Calculated properties

Q: What does DD-r2SCAN give for the Si–Hf complex (Si_N–Hf_Si) in beta-Si3N4 (lowest-energy configuration for each charge state) (remark: the supercell may bias an open shell's anisotropy; not checked against measurements)?
A: The dE_f/dε_∥ ((001) biaxial strain, tension positive, charge state -2, EF = E_VBM) is -417 meV/%, the strain derivative of the defect formation energy for uniaxial stress along [100] (tensile strain positive), charge state -2, EF at the VBM, minimum over defect orientations is -207 meV/% and the max. dE_f/dε over orientations (uniaxial stress ∥ [100], tensile ε > 0, q = -2, EF = E_VBM) is 24 meV/%.